antifluorite K2ReBr6 was studied in r2SCAN+rVV10, where its calculated least direct gap equals 1.81 eV. MgZn2BeTe4 (Pm) was studied in HSEsol, where its calculated least direct gap equals 2.53 eV, its density equals 5.08 g/cm³ and its energy above competing phases equals 47 meV/atom. Tl3NbSe4 (I-43m, #217) was studied in HSE06, where its calculated least direct gap equals 2.76 eV. O3-KCrO2 was studied in HSE06, where its calculated least direct gap equals 4.92 eV. Au2WSe4 (I-42m, #121) was studied in HSE06, where its calculated least direct gap equals 1.55 eV. When ZnS (phase not stated) is measured, the density is 4 g/cm³ (pigment). When ZnS (β, F-43m) is measured, the band gap is 3.6 eV (0 K). Within HSE06, B1 ZnS is found to have a calculated least direct gap of 3.41 eV and a density of 4.94 g/cm³. Au3InCl6 (R-3, #148) was studied in HSEsol, where its calculated least direct gap equals 2.77 eV, its density equals 6.06 g/cm³ and its energy above competing phases equals 16 meV/atom. Within r2SCAN+rVV10, Na2ZnAc2S5 (P6_3mc, #186) is found to have a calculated least direct gap of 2.20 eV.